Simulation summary

Compound & Space group & System & Method & Remark & Result \\
\hline
Ga5AlP6 & Pmm2 & substitutional Se impurity at the P site (Se_{P}) (site 1 of 4), substituted fraction x = 1/12 & r2SCAN meta-GGA & - & substitution energy E_sub 0.92 eV \\
Hf5NbN6 & P-6m2 & neutral H interstitial (H_{i}), 48 atoms per supercell, pure elements as reference & r2SCAN meta-GGA & - & formation enthalpy 0.28 eV \\
Sc5GaN6 & C2/m & (010) face, 9.4 Å thick & GGA-PBEsol & - & theoretical direct gap Eg,dir 1.130 eV \\
Tl2SnF2BrCl3 & C2 & - & DFT-LDA & doubtful: it includes the strain energy of another functional's geometry & ΔH_mix relative to Tl2SnF2Cl4 (C2/m) and Tl2SnF2Br4 (C2/m) 1.754 meV atom⁻¹ \\
Ba3Sn2O7 & I4/mmm & Fe substituting for Sn, 1 in 4 & AM05 & - & net spin magnetic moment per cell 4 μ_B; highest spin magnetic moment among all atomic sites 3.113 μ_B \\
La3Au2Si4 & C2/m & (110) face, 7.9 Å thick & HSE12 & - & theoretical electronic band gap 0.00 eV \\
ZrS2IBr & P-1 & 2D form, 2-layer slab & r²SCAN+D3(BJ) & - & E_vac − E_CBM 4.57 eV \\
InAlO3 & Pnma & (100) face, 7.9 Å thick & GGA-PBEsol & - & theoretical electronic band gap 1.65 eV \\